Calculated properties

tetragonal germania, Ru atom occupying a Ge lattice site, charge 0, spin 1, about D2h symmetry, nucleus: Ge with 6 O at 1.86 to 1.91 Å, 3.46 Å from the atom with the most spin, mean of 4 alike
functional: HSE06 hybrid DFT
remark: the isotropic part lacks core polarization
principal ⁷³Ge hyperfine value (smallest in size): -1.02 MHz
principal ⁷³Ge hyperfine value (middle in size): -1.03 MHz
principal ⁷³Ge hyperfine value (largest in size): -1.51 MHz